Simulation summary

amorphous InGaO_x (In/Ga = 1/2), O atom (neighbours Ga at 1.82 Å (which has 4 O), Ga at 1.85 Å (4 O), In at 2.16 Å (6 O); 3.89 Å from the defect) at an O vacancy (charge +2; the missing O was bonded to 1 In and 2 Ga; nearest metals Ga at 2.1 Å, Ga at 2.2 Å, In at 2.9 Å, In at 3.3 Å and Ga at 3.4 Å) by LAK on r2SCAN geometries (remark: such values missed their lab check; a learned potential made the glass) => ¹⁷O quadrupole coupling C_Q (eQV_zz/h) 5.66 MHz, quadrupolar asymmetry 0.31
a-InGaZnO (In:Ga:Zn = 3:2:1), O atom (bonded to 1 In, 1 Ga and 2 Zn; 3.10 Å from the defect) at interstitial H (charge +1; as a hydroxyl; nearest metals Ga at 2.2 Å, Ga at 2.4 Å, Zn at 2.5 Å, In at 3.0 Å and In at 3.0 Å) by LAK on r2SCAN geometries (remark: such values missed their lab check; a learned potential made the glass) => ¹⁷O quadrupole coupling C_Q (eQV_zz/h) -4.30 MHz
a-InGaZnO (In:Ga:Zn = 1:2:1), O atom (bonded to 1 In and 2 Ga; 3.06 Å from the defect) at interstitial H (charge -1; as a hydroxyl; nearest metals In at 2.6 Å, In at 2.6 Å, Ga at 2.7 Å, Ga at 2.8 Å and Ga at 3.0 Å) by r2SCAN (remark: such values missed their lab check; a learned potential made the glass; metals trap two of the electrons, and in HSE06 such forms are almost never as stable as charge +1; includes a lasting rearrangement of the glass) => ¹⁷O quadrupole coupling C_Q (eQV_zz/h) 4.09 MHz, quadrupolar asymmetry 0.58
amorphous InGaO_x (In/Ga = 3/1), O atom (bonded to 1 In and 2 Ga at 1.85 to 2.14 Å), pristine, quenched model 7 by r2SCAN (remark: such values missed their lab check; a learned potential made the glass) => ¹⁷O quadrupole coupling C_Q (eQV_zz/h) 5.22 MHz, quadrupolar asymmetry 0.49
amorphous Ga2O3, O atom (bonded to 3 Ga; 2.92 Å from the defect) at an O vacancy (charge 0; the missing O was bonded to 3 Ga; nearest metals Ga at 1.7 Å, Ga at 1.7 Å, Ga at 2.1 Å, Ga at 3.1 Å and Ga at 3.2 Å) by LAK on r2SCAN geometries (remark: such values missed their lab check; a learned potential made the glass; the sign means little, as η is near 1) => ¹⁷O quadrupole coupling C_Q (eQV_zz/h) -4.92 MHz
amorphous InZnO_x (In/Zn = 5/1), O atom (bonded to 4 In at 2.07 to 2.31 Å), pristine, quenched model 6 by HSE06 on r2SCAN geometries (remark: such values missed their lab check; a learned potential made the glass) => ¹⁷O quadrupole coupling C_Q (eQV_zz/h) -2.37 MHz
amorphous InGaZnO4, O atom (bonded to 1 In and 3 Zn; 2.79 Å from the defect) at an O vacancy holding two H (charge 0; as one H on metal and a hydroxyl; the missing O was bonded to 3 In; nearest metals In at 2.0 Å, In at 2.2 Å, In at 2.3 Å, Zn at 3.0 Å and In at 3.2 Å) by HSE06 on r2SCAN geometries (remark: such values missed their lab check; a learned potential made the glass; includes a lasting rearrangement of the glass) => ¹⁷O quadrupole coupling C_Q (eQV_zz/h) -0.92 MHz
amorphous In-Ga-Zn oxide (In:Ga:Zn = 1:3:2), O atom (bonded to 2 In and 2 Ga; 3.40 Å from the defect) at interstitial H (charge +1; as a hydroxyl; nearest metals Zn at 2.5 Å, Zn at 2.5 Å, In at 2.6 Å, In at 2.7 Å and In at 2.8 Å) by HSE06 on r2SCAN geometries (remark: such values missed their lab check; a learned potential made the glass) => ¹⁷O quadrupole coupling C_Q (eQV_zz/h) -2.91 MHz